When a neutral interstitial H atom in rhombohedral yttrium scandium gallium nitride (YSc₂Ga₂N₅) (R3̄m, no. 166) (pure-element reservoirs, 30-atom supercell) is calculated with DFT-LDA (remark: doubtful: it includes the strain energy of another functional's geometry), the defect formation enthalpy ΔHf is 0.54 eV.
We ran SevenNet-0 (machine-learned potential) on a neutral interstitial H atom in rutile HfO₂ (O-rich limit, 24-atom supercell) and found that its defect formation enthalpy ΔHf is 1.24 eV.
We ran MACE-MPA-0 (machine-learned potential) on a neutral As monovacancy in trigonal Ge₂As₂Te₅ (P3̄m1, no. 164) (pure-element reservoirs, 36-atom supercell) (remark: doubtful: it includes the strain energy of another functional's geometry) and found that its defect formation enthalpy ΔHf is 0.22 eV.
We ran r2SCAN meta-GGA on a neutral Fe monovacancy in cubic intermetallic Fe₄Co₃Pd (Im3̄m, no. 229) (pure-element reservoirs, 32-atom supercell) (remark: doubtful: it includes the strain energy of another functional's geometry) and found that its defect formation enthalpy ΔHf is 1.24 eV.
We ran DFT (PBE) on a neutral P monovacancy in zinc-blende AlP (P-rich limit, 54-atom supercell) (remark: doubtful) and found that its defect formation enthalpy ΔHf is 4.10 eV.
When a neutral O monovacancy (4-fold site) in tetragonal SrTiO₃ (I4/mcm, no. 140) (pure-element reservoirs, 40-atom supercell) is calculated with SevenNet-l3i5+D3(BJ) (machine-learned potential), the defect formation enthalpy ΔHf is 5.17 eV.
When a neutral In monovacancy in trigonal yttrium scandium indium nitride (YScInN₃) (P3m1, no. 156) (pure-element reservoirs, 24-atom supercell) is calculated with MS2 (remark: doubtful: it includes the strain energy of another functional's geometry), the defect formation enthalpy ΔHf is 5.61 eV.
We ran DFT (PBE) on a neutral Si vacancy in willemite-II Si3N4 (I-43d) (28-atom cell, Si-rich) (remark: doubtful: it includes the strain energy of another functional's geometry) and found that its defect formation enthalpy ΔHf is 9.85 eV.